Simulation summary

Task: estimate the HSE06 + spin-orbit coupling result for BaPdSi (P2_13).
Answer: undoped carriers of each sign (300 K) 9.6e+20 per cm³, undoped carriers of each sign (600 K) 9.9e+20 per cm³ and undoped carriers of each sign (900 K) 1e+21 per cm³

Q: What does r2SCAN and r2SCAN+rVV10 give for LaMg3Sb3 (R-3)?
A: The static dielectric constant is 17.8.

Task: estimate the r2SCAN+U result for Sr4Mn3O10 (Cmce) (remark: without LO-TO splitting).
Answer: highest zone-center phonon 838 cm-1

Q: What does r2SCAN give for C14 YMg2?
A: The resistivity rise at 300 K is 0.35 % per K, the resistivity at 77 K is 7.2 μΩ cm, the resistivity of 8nm wire along best of three axes at 300 K is 55 μΩ cm, the current weighted mean free path at 300 K is 4.4 nm, the Drude lifetime at 300 K is 11 fs and the electronic thermal conductivity by Wiedemann Franz at 300 K is 18 W/(m K).

Task: estimate the r2SCAN+rVV10 and r2SCAN result for BaAsSe2 (C2).
Answer: elastic constant (C44) 6.0 GPa, elastic constant (C55) 14.9 GPa, elastic constant (C66) 2.0 GPa, elastic constant (C15) -4.7 GPa, elastic constant (C25) -1.6 GPa and elastic constant (C35) 3.2 GPa

Task: estimate the r2SCAN result for Mg3BN3 (P4/mmm).
Answer: rms displacement at 298 K (Mg, c) 0.078 Å, rms displacement at 298 K (Mg, perpendicular to c) 0.077 Å, rms displacement at 298 K (B, c) 0.087 Å, rms displacement at 298 K (B, perpendicular to c) 0.076 Å, rms displacement at 298 K (N, c) 0.081 Å and rms displacement at 298 K (N, perpendicular to c) 0.080 Å

Task: estimate the HSE06 + spin-orbit coupling result for holes in Sr3(BO3)2 (strontium orthoborate) (R-3c).
Answer: Seebeck coefficient at 600 K (doping 1e+18 per cm³) 774 μV/K, Seebeck coefficient at 600 K (doping 1e+19 per cm³) 576 μV/K, Seebeck coefficient at 600 K (doping 1e+20 per cm³) 378 μV/K and Seebeck coefficient at 600 K (doping 1e+21 per cm³) 182 μV/K

Q: What does r2SCAN give for tetragonal zirconium tetrafluoride?
A: The isochoric specific heat at 298 K is 0.612 J/(g K).

Task: estimate the r2SCAN + spin-orbit coupling result for NaCu2NbS4 (Ama2).
Answer: undoped carriers of each sign (900 K) 4.8e+15 per cm³

Task: estimate the r2SCAN result for DyMoO4Cl (C2/m) (at 300 K).
Answer: frequency below which heat is carried in 100 nm grains (50%) 52 cm-1 and frequency below which heat is carried in 100 nm grains (90%) 228 cm-1

Q: What does r2SCAN give for SrMnN2 (P2_1/c)?
A: The rms displacement along one axis at 298 K (Sr) is 0.101 Å, the rms displacement along one axis at 298 K (Mn) is 0.086 Å and the rms displacement along one axis at 298 K (N) is 0.113 Å.

Q: What does r2SCAN+rVV10 give for GaPSe4 (I-4) (at 300 K)?
A: The frequency below which heat is carried (50%) is 38 cm-1 and the frequency below which heat is carried (90%) is 85 cm-1.

Q: What does r2SCAN give for Rb2Cu(H2P2O7)2·2H2O (P-1)?
A: The nearest neighbours (H–O) is 0.97 Å, the nearest neighbours (P–O) is 1.50 Å, the nearest neighbours (Cu–O) is 1.96 Å and the nearest neighbours (Rb–O) is 2.95 Å.

Task: estimate the r2SCAN result for Ca3Si2As4 (C2/c).
Answer: rms displacement along one axis at 0 K (Ca) 0.054 Å, rms displacement along one axis at 0 K (Si) 0.049 Å and rms displacement along one axis at 0 K (As) 0.043 Å

Task: estimate the r2SCAN result for BaGa2As2O7 (R32).
Answer: electronic permittivity 3.04, ionic permittivity 6.84, refractive index 1.74, birefringence 0.089, reflectance below the gap 0.074 and electronic polarisability 20.1 Å³ per formula unit

Task: estimate the r2SCAN and r2SCAN+rVV10 result for Na2Se2 (sodium diselenide) (P6_3/mmc).
Answer: electronic permittivity 5.06, ionic permittivity 2.90, refractive index 2.25, birefringence 0.531, reflectance below the gap 0.148 and electronic polarisability 13.6 Å³ per formula unit